pair of bare Mo(110) and, as its reference, amorphous SiO₂ with 4.1 OH/nm², initial uptake of MoCl5 after the inhibitor acetylacetone (enol) (100 Pa; a full layer wherever it stays), p_precursor = 10 Pa | transition-state theory on r2SCAN+rVV10 (no better than guessing on published processes) (remark: this method missed its lab check on sticking probabilities; first steps on ideal surfaces, not a film's selectivity; one patch of a glass that a learned potential made; the slab has a lower form; this approach missed its lab check on selectivity; uptake on Mo(110) is rough; uptake on SiO2 may be too low) | log10 uptake rate on Mo(110) minus log10 uptake rate on SiO₂ at 250 °C: 1.0